a (11-20)-oriented C4NbSiTa2 surface in P3m1 (slab thickness = 4.9 Å) was studied in HSE (remark: doubtful: it includes the strain energy of another functional's geometry), where its surface energy equals 1.92 J/m².
Within r²SCAN, a neutral chromium-site vacancy (VCr) in Cr3FeMn2O8 in R-3m (28-atom supercell, elemental reference states) is found to have a formation energy of 6.41 eV.
A nickel substitutional on chromium (NiCr) in C3CrMoW in P-6 (sublattice concentration 1/6) was studied in optB86b-vdW (remark: doubtful: it includes the strain energy of another functional's geometry), where its ΔE_sub equals 2.75 eV.
A hafnium substitutional on scandium (HfSc) in InSc in P4/mmm (sublattice concentration 1/16) was studied in r²SCAN, where its density of states within about 0.4 eV of the Fermi energy equals 0.800 states/eV per atom.
Within HSE, a (010)-oriented BCuSSe surface in Cc (slab thickness = 10.8 Å) is found to have an ionization energy of 5.93 eV.
Within r²SCAN+rVV10+SOC, a (110)-oriented Li8Pb3 surface in C2/m (slab thickness = 4.0 Å) is found to have a vacuum work function of 2.86 eV.
Within r²SCAN, a neutral oxygen interstitial defect (O_i) in CrNbPt6 in P4/mmm (32-site supercell) is found to have a density of states within about 0.4 eV of the Fermi energy of 0.639 states/eV per atom, a spin polarisation in the vicinity of the Fermi level of 40.29 %, a total spin magnetic moment of the cell of 14.17 μB and a highest spin magnetic moment among all atomic sites of 3.606 μB.
Within SG4, a (010)-oriented AlN6Sc2Y3 surface in C2/m (slab thickness = 14.7 Å) is found to have a CBM depth below vacuum of 2.43 eV.
Ca2Y4AlGaO2 in I4/mmm was studied in HSE, where its formation energy equals -1.42 eV/atom.
Within DFT-LDA, AlCoRhRu in P3m1 (remark: doubtful: it includes the strain energy of another functional's geometry) is found to have a formation energy of -0.15 eV/atom.
TaNbPd4 in Cmmm was studied in r²SCAN, where its K0 equals 217 GPa.
A neutral C-on-N antisite (site 2 of 3) in Hf2Zr4CN5 in Pmmm (48-atom cell) was studied in HSE, where its density of states within about 0.4 eV of the Fermi energy equals 0.263 states/eV per atom.
Within GGA-PBEsol, Ir2Te3 in Pbcn is found to have an average volume per atom of 22.3 Å^3/atom.
a (100)-oriented S2Sc2Se surface in Immm (slab thickness = 3.7 Å) was studied in HSE, where its surface energy equals 0.74 J/m².
Within HSE12s, a (100)-oriented IrLaSn3 surface in I4mm (slab thickness = 9.5 Å) (remark: doubtful: it includes the strain energy of another functional's geometry) is found to have a surface energy of 0.84 J/m².
A neutral germanium-site vacancy (VGe) in AuGe2In3Sr3 in P31m (27-site supercell) was studied in r²SCAN, where its density of states within about 0.4 eV of the Fermi energy equals 0.254 states/eV per atom.